We ran DFT-PBEsol on trigonal Zn4SeTe3 (P3m1) and found that its enthalpy of formation is -0.44 eV/atom.
We ran HSEsol on the tetragonal Al5NiCo4(110) surface (P4/mmm) (6.0 Å thick layer) and found that its density of electronic states g(E) within roughly 0.2 eV on either side of the Fermi level is 0.270 states/eV per atom.
We ran optB88-vdW on the (110) surface of Sc3Se (I-4) (7.8 Å film) and found that its density of electronic states g(E) within roughly 0.2 eV on either side of the Fermi level is 1.295 states/eV per atom.
We ran HISS+SOC on cubic Ta4LaO12 (Im-3m) and found that its density of electronic states g(E) within roughly 0.4 eV on either side of the Fermi level is 0.268 states/eV per atom.
When the hexagonal PtCaP(11-20) surface (P-6m2) (22.1 Å thick layer) is calculated with v2-sregTM, the density of electronic states g(E) within roughly 0.2 eV on either side of the Fermi level is 0.476 states/eV per atom.
When the tetragonal Ni2Co5Fe(100) surface (I4/mmm) (8.7 Å thick layer) is calculated with WC, the magnetization M is 1.60 Bohr magnetons per atom.
When the tetragonal Zn2RuY(100) surface (I4/mmm) (4.0 Å thick layer) is calculated with DFT-PBEsol, the WF is 2.79 eV.
When a (001) film of TaMoB (about 8 Å thick (on the ordered crystal's own axes)) is calculated with vdW-DF3-opt1, the WF is 4.12 eV.
When monoclinic NbTiSe4 (C2/m) is calculated with DFT-PBEsol, the enthalpy of formation is -0.77 eV/atom.
When cubic In2Ni6N (Fm-3m) is calculated with PBEsol+DMFT, the long-time d-shell moment in the paramagnet (maximum over sites) is 0.069 Bohr magnetons and the largest unscreened (instantaneous) d-shell local moment is 1.024 Bohr magnetons.
When neutral interstitial N in rhombohedral CuAg6 (R-3) (simulation box of 28 atoms) is calculated with DFT-r2SCAN, the density of electronic states g(E) within roughly 0.4 eV on either side of the Fermi level is 0.256 states/eV per atom.
When a neutral Ag-on-Mg antisite in tetragonal Ag5Y2Mg (I4/mmm) (simulation box of 32 atoms) is calculated with DFT-PBEsol, the density of electronic states g(E) within roughly 0.4 eV on either side of the Fermi level is 0.538 states/eV per atom.
We ran DFT-r2SCAN on substitutional Re on the Os site in tetragonal OsK2CsO4 (I-4m2) (1 out of 4) and found that its unit-cell parameter a is 6.441 angstrom, its cell parameter along the c axis is 7.694 angstrom, its mean dopant–neighbour distance over the 4 closest atoms is 1.828 angstrom and its volumetric strain based on volume per atom is 0.446 %.
When the tetragonal In8Ag(100) surface (I4/mmm) (4.9 Å thick layer) is calculated with DFT-r2SCAN, the average nearest-neighbor distance ⟨d_NN⟩ is 3.111 angstrom, the vertical distance between the film's topmost and bottommost nuclei is 3.265 angstrom and the closest atom–atom distance is 3.056 angstrom.
We ran DFT-r2SCAN on substitutional B on the C site (site 3 of 7) in monoclinic silicon carbide (SiC) (Cm) (x_B = 7.14%) and found that its unit-cell parameter a is 22.63 angstrom, its unit cell dimension b is 3.042 angstrom, its cell parameter along the c axis is 4.434 angstrom, its mean dopant–neighbour distance over the 4 closest atoms is 1.787 angstrom and its volumetric strain based on volume per atom is 1.296 %.
When tetragonal InCa5 (P4/mmm) is calculated with HISS, the density of electronic states g(E) within roughly 0.4 eV on either side of the Fermi level is 0.675 states/eV per atom.
In the lab, undoped BeSe (F-43m) shows a band gap of 4.2 eV. We ran rVV10 on As substituting for Se in BeSe (P-3m1) (1 in 18) (remark: doubtful: the moment doesn't fit the electron count, so bands are partly filled on this k-mesh) and found that its calculated widest band gap in the vicinity of the Fermi level is 2.552 eV and its calculated E_LUMO − E_HOMO is 0.000 eV.
We ran DFT-PBEsol on the trigonal BiMgBaH(11-20) surface (P3m1) (9.6 Å thick layer) and found that its IP is 4.12 eV.
When monoclinic Pd7Fe5 (C2/m) is calculated with DFT-PBEsol, the magnetization M is 1.40 Bohr magnetons per atom.
We ran DFT-r2SCAN on triclinic AlGa3P2SbAs (P1) and found that its m_e* is 0.14 m_e.
When a neutral Al vacancy (site 1 of 3) in GaAlSb2 (Pmm2) (24-atom cell, from the pure elements) is calculated with DFT-PBEsol (remark: doubtful), the E_form is 2.17 eV.
When Ag2ZnIn (I4/mmm) is calculated with DFT-r2SCAN, the V/N is 17.8 Å³/atom.
We ran HSE12 on tetragonal CuNb2Ti (P4mm) and found that its density of electronic states g(E) within roughly 0.4 eV on either side of the Fermi level is 0.656 states/eV per atom.
When a neutral Au vacancy (next to 7 Au, 1 Ba and 6 Pd) in monoclinic Au7Pd5Ba (C2) (26-atom supercell, referenced to the pure elements) is calculated with r²SCAN+SOC (remark: doubtful: it includes the strain energy of another functional's geometry), the E_form is 1.00 eV.
When the tetragonal Ba4As2O(100) surface (I4mm) (12.6 Å thick layer) is calculated with N12-SX, the calculated electronic band gap is 0.31 eV.
When Ni substituting for Co in FeCoSi (P-62m) (1 in 9) is calculated with DFT-PBEsol, the density of electronic states g(E) within roughly 0.4 eV on either side of the Fermi level is 0.878 states/eV per atom, the near-E_F spin polarization is -50.82 %, the total spin magnetic moment of the cell is 23.58 Bohr magnetons and the highest spin moment of any atom is 2.215 Bohr magnetons.
When the (010) surface of RuRhPtAl3 (Amm2) (6.2 Å film) is calculated with HSEsol, the calculated electronic band gap is 0.00 eV.
We ran DFT-PBEsol on orthorhombic K4Ag2SbBi (Amm2) and found that its polycrystalline shear wave velocity is 1.478 km s⁻¹ and its Debye characteristic temperature from elastic data is 151.8 K.
We ran DFT-HSE06 on a neutral N vacancy (site 2 of 5) in Sc7InN8 (Pmmm) (32-atom cell) and found that its calculated widest band gap in the vicinity of the Fermi level is 0.619 eV and its calculated E_LUMO − E_HOMO is 0.000 eV.
When Hf substituting for Zr in L12 ZrAl3 (Pm-3m) (1 in 8) is calculated with SevenNet-0 (machine-learned potential), the substitution energy E_sub is 0.35 eV.
When the (001) surface of Hf4S (P2/c) (8.6 Å film) is calculated with PET-OMat-S (machine-learned potential), the E_surf is 1.75 J/m^2.
When the (110) surface of Ta2MoMn (P4/mmm) (6.6 Å film) is calculated with MACE-MPA-0 (machine-learned potential), the E_surf is 2.60 J/m^2.